First-principles data

r2SCAN with HSE06 band edges gives Co on Al's site in wurtzite AlN [P63mc] (in the growth that favours it most, with chemical potentials relative to the elements of 0 eV for Co and -2.23 eV for Al) (remark: not checked against measurements) a charge-state +2 formation energy (E_F at the VB maximum) of 0.77 eV, a charge-state +1 formation energy (E_F at the VB maximum) of 1.29 eV, a charge-state 0 formation energy (E_F at the VB maximum) of 2.48 eV, a charge-state -1 formation energy (E_F at the VB maximum) of 4.96 eV, a charge-state -2 formation energy (E_F at the VB maximum) of 10.33 eV and an E_form (E_F at midgap) of 2.16 eV.
r2SCAN-D4//ωB97X-D3(BJ) gives the gas-phase silylation Ni(CH2CHCH2)Cp + SiH2Cl2 → Ni(SiHCl2)Cp + CH3CHCH2 (remark: not checked against measurements; the saddle lies below the separated products; part of the path wasn't followed, so the barrier may be higher) a singlet TS enthalpy relative to isolated reactants (T = 298 K) of 32.8 kJ/mol.
PBE0-D3(BJ)/SMD//B3LYP-D4 predicts that Si(GeH3)(OH)2–GeH3 + H2O (aqueous Si–Ge cleavage, SiGe cluster model) (3 further explicit waters, in pure water, an alternative to the lowest path found, direct path with no adduct) (remark: this method missed its lab check; ωB97M-V's barriers for Ge and SiGe are far above those from measured etch rates) has a Gibbs free energy of activation ΔG‡ at 25 °C for the greatest climb from the reactants or any previously reached minimum of 78.7 kJ/mol.
a collision-limit estimate on ωB97M-V//PBE0-D3(BJ) gives the gas-phase reaction B(OSiMe3)3 → B(OSiMe3)2 + OSiMe3 (remark: not checked against measurements) a log10 k_∞ (s⁻¹), upper bound, 200 °C of -48.3, a log10 k_∞ (s⁻¹), upper bound, 300 °C of -36.1 and a log10 k_∞ (s⁻¹), upper bound, 400 °C of -27.4.
LDA on r2SCAN geometries predicts that the I_1 stacking fault on (0001) in Ru [P63/mmc] (remark: not checked against measurements) has a fault energy per unit area of 359 mJ/m².
PBE0-D3(BJ)//ωB97X-D3(BJ) predicts that the gas-phase dissociative electron attachment e⁻ + BMe2(OCH2CF3) → BMe2⁻ + OCH2CF3 (remark: not checked against measurements) has a thermochemical threshold at 0 K of 5.77 eV.
PBEsol ΔSCF on r2SCAN+rVV10 geometries predicts that a C atom (in C6H16NSi; bonded to 3 H and C; one of 4 alike) of reacted SiH3(NiPr2) (split into C6H16NSi (on Cu) and H (on Cu)) on adsorbate-free Cu(111) (coverage 1.14 per nm²) (remark: its lab check passed, but had no case like this; other products may be lower; the hole is probably overscreened in this small cell; a charge-transfer final state, so the main line may lie higher) has a C 1s core-level binding energy relative to E_F (calibrated against one experimental peak) of 285.29 eV.
r2SCAN+rVV10 gives OH-bearing a-Al2O3 + 5.4 HF(ads)/nm² in a rearranged geometry (1.11 nm² cell) (remark: a rebuilt layer, which a real surface needn't reach; from a provisional projection; one patch of a glass that a learned potential made) an average F–Al ICOHP of added F bonded to 1 Al of -6.33 eV and an avg. F-Al bond order from ICOBI, added F on 1 Al of 0.47.
r2SCAN+rVV10 gives one HCl molecule in SiO2 in a low-density amorphous state (at one cell's lowest site, centred 3.21 Å from the nearest atom of the undisturbed glass, closest contact H to O 1.95 Å) (remark: not checked against measurements; the glass is a bond-switching model) a solution energy (relative to the free gas, negative if bound) of -0.40 eV and a zero-point correction to the dissolution energy of 0.05 eV.
transition-state theory on optB88-vdW//r2SCAN+rVV10 gives the reaction Mo(NtBu)2(NMe2)2 → Mo(NtBu)(NMe2)2* + NtBu* (Mo(NtBu)2(NMe2)2 = bis(tert-butylimido)bis(dimethylamido)molybdenum) at a full inhibitor layer of acetic acid (bound by AcOH → C2H3O2* + ½ H2; 7.4 per nm²) on clean tungsten (110) surface (1.48 nm² cell, gas at 10 Pa) (remark: not checked against measurements; a surface atom is drawn up, over an unknown barrier; from a constrained structure, not a true saddle; the final products' energy is unknown; with estimated vibrations) a base-10 logarithm of the per-site net rate in s⁻¹ at 150 °C, assuming no competing reactions of -91.5, a base-10 logarithm of the per-site net rate in s⁻¹ at 250 °C, assuming no competing reactions of -75.3 and a base-10 logarithm of the per-site net rate in s⁻¹ at 350 °C, assuming no competing reactions of -64.2.
transition-state theory on r2SCAN+rVV10 gives the reaction aniline → NHPh* + H* (by N-H scission) on hydroxylated wurtzite ZnO(0001), with 5.6 bridging OH per nm² (1.08 nm² cell, gas at 10 Pa) (remark: this method missed its lab check on sticking probabilities; includes a rearrangement of the surface; the polar slab has an unscreened field; the product can fall back, so it assumes a further step that takes 1 s) a base-10 logarithm of the per-site net rate in s⁻¹ at 150 °C, assuming no competing reactions of -3.5, a base-10 logarithm of the per-site net rate in s⁻¹ at 250 °C, assuming no competing reactions of -2.9, a base-10 logarithm of the per-site net rate in s⁻¹ at 350 °C, assuming no competing reactions of -3.7 and a base-10 logarithm of the per-site net rate in s⁻¹ at 450 °C, assuming no competing reactions of -5.1.
RPBE gives Sn at the coincidence interface of Cu(111) with Ti-terminated TiN(111) (one solute atom per 0.66 nm², matched at 4:3 surface cells, rotated by 30°, TiN strained by -2.4% and -2.4%) (remark: the same calculation in r2SCAN missed its lab check; an idealized interface, with no sites tried inside the TiN; the conductor would break within itself first) a Rice-Wang ΔW_sep per solute, solute retained on the cleaved Cu surface (< 0 embrittling) of -0.78 eV.